Calculated properties

formula	system	theory	result
gas-phase reaction GeMe3(OtBu) → GeMe3(OH) + Me2C=CH2	-	PBE0-D3(BJ)	absolute value of the TS imaginary frequency 1733 cm^-1; transition-state C-H bond length (bond being broken) 1.325 Å; transition-state O-C bond length (bond being broken) 2.010 Å; O···H separation in the TS structure for the nascent bond 1.303 Å
gas-phase reaction Zn(NEtMe)2 → ZnH(NEtMe) + MeN=CHMe	-	PBE0-D3(BJ)	absolute value of the TS imaginary frequency 672 cm^-1; transition-state C-H bond length (bond being broken) 1.629 Å; transition-state Zn-N bond length (bond being broken) 2.030 Å; Zn···H separation in the TS structure for the nascent bond 1.679 Å
gas-phase reaction BiH2(NHMe) → BiH + MeNH2	-	PBE0-D3(BJ)	absolute value of the TS imaginary frequency 1456 cm^-1; transition-state Bi-H bond length (bond being broken) 1.865 Å; transition-state Bi-N bond length (bond being broken) 2.292 Å; N···H separation in the TS structure for the nascent bond 1.537 Å
the gas-phase reaction Sb(OiPr)3 + H2O → Sb(OH)(OiPr)2 + iPrOH	-	PBE0-D3(BJ)	absolute value of the TS imaginary frequency 573 cm^-1; transition-state O-H bond length (bond being broken) 1.333 Å; transition-state Sb-O bond length (bond being broken) 2.163 Å; O···H separation in the TS structure for the nascent bond 1.108 Å; Sb···O separation in the TS structure for the nascent bond 2.198 Å
gas-phase reaction InH2(vinyl) → InH + C2H4	-	PBE0-D3(BJ)	absolute value of the TS imaginary frequency 1218 cm^-1; transition-state In-H bond length (bond being broken) 1.710 Å; transition-state In-C bond length (bond being broken) 2.385 Å; C···H separation in the TS structure for the nascent bond 1.780 Å
gas-phase reaction Rh(thd)3 + NH3 → Rh(NH2)(thd)2 + Hthd	thd: 2,2,6,6-tetramethyl-3,5-heptanedionato	PBE0-D3(BJ)	absolute value of the TS imaginary frequency 183 cm^-1; transition-state N-H bond length (bond being broken) 1.710 Å; transition-state Rh-O bond length (bond being broken) 2.175 Å; O···H separation in the TS structure for the nascent bond 1.035 Å; Rh···N separation in the TS structure for the nascent bond 1.981 Å
the gas-phase reaction SiF3(NHEt) → SiHF3 + HN=CHMe	-	PBE0-D3(BJ)	absolute value of the TS imaginary frequency 666 cm^-1; transition-state C-H bond length (bond being broken) 1.874 Å; transition-state Si-N bond length (bond being broken) 1.822 Å; Si···H separation in the TS structure for the nascent bond 1.634 Å
gas-phase reaction Zn(C2H5)F → ZnHF + C2H4	-	PBE0-D3(BJ)	transition-state imaginary frequency, given as a positive number 847 cm^-1; breaking C-H bond distance at the TS 1.676 Å; breaking Zn-C bond distance at the TS 2.056 Å; TS Zn···H distance (bond formation) 1.664 Å
gas-phase reaction Al(CH2CHCH2)I2 → Al(CH2CHCH)I + HI	-	PBE0-D3(BJ)	transition-state imaginary frequency, given as a positive number 169 cm^-1; breaking C-H bond distance at the TS 2.018 Å; breaking Al-I bond distance at the TS 3.06 Å; TS I···H distance (bond formation) 1.673 Å
gas-phase reaction Zn(vinyl)2 → ZnH(vinyl) + C2H2	-	PBE0-D3(BJ)	absolute value of the TS imaginary frequency 722 cm^-1; transition-state C-H bond length (bond being broken) 1.819 Å; transition-state Zn-C bond length (bond being broken) 2.071 Å; Zn···H separation in the TS structure for the nascent bond 1.613 Å
the gas-phase reaction AsH2(NiPr2) → AsH + HNiPr2	-	PBE0-D3(BJ)	absolute value of the TS imaginary frequency 1492 cm^-1; transition-state As-H bond length (bond being broken) 1.633 Å; transition-state As-N bond length (bond being broken) 2.028 Å; N···H separation in the TS structure for the nascent bond 1.410 Å
gas-phase reaction Mo(Me-amd)3 + H2 → MoH(Me-amd)2 + HMe-amd	Me-amd: N,N'-dimethylacetamidinato	PBE0-D3(BJ)	absolute value of the TS imaginary frequency 1084 cm^-1; breaking H-H bond length in the transition state 1.011 Å; transition-state Mo-N bond length (bond being broken) 2.218 Å; N···H separation in the TS structure for the nascent bond 1.379 Å; Mo···H separation in the TS structure for the nascent bond 1.903 Å